Simulation summary

Formula & Space group & Theory & Result \\
\hline
Cs2KCrF6 & Fm-3m & PBEsol & Young's modulus (Hill average) 46.96 GPa; elastic constant C11 77.60 GPa; elastic constant C12 20.43 GPa; largest spin moment on one atom 2.695 μB \\
FePt₂Ga & No. 123 & PBEsol & Young's modulus (Hill average) 199.0 GPa; elastic constant C11 288.1 GPa; elastic constant C12 185.0 GPa; elastic constant C13 179.5 GPa; elastic constant C33 301.4 GPa; elastic constant C44 72.41 GPa \\